According to r2SCAN+rVV10, gallium tantalum bromide (GaTaBr6) (C2/m, no. 12) has an unsigned quadrupole coupling constant (QCC) of Ta of 340 MHz and a highest zero-field quadrupole resonance frequency of the Ta nuclei of 72.2 MHz.

At the r2SCAN + spin-orbit coupling level, cesium rubidium gold sulfide (Cs3RbAu6S5) (P31m, no. 157) shows a spin-splitting energy ΔE (VB) of 0.00 meV, a valence-band spin-splitting coefficient α of 0.07 eV Å and a conduction-band spin splitting Δc of 1 meV.